We ran HSE06 on a single O vacancy near where Al₂O₃ meets the As-terminated (001) face of GaAs (2.5 Å deep in a-Al₂O₃ from interface 1 (top As-terminated (001) surface of GaAs), 3-fold Al-coordinated site) (remark: one site in one model; one charge is only metastable; a lower structure may be missing; this method missed its lab check) and found that its Et − Ev (+2/+1), GaAs is -0.31 eV, its energy from the +2/+1 defect transition level up to the GaAs CBM is 1.56 eV, its +2/+1 CTL referenced to the VBM of amorphous Al₂O₃ is 3.63 eV, its E_CBM(a-Al₂O₃) − ε(+2/+1) is 1.81 eV, its Et − Ev (+2/0), GaAs is -0.50 eV and its energy from the +2/0 defect transition level up to the GaAs CBM is 1.75 eV.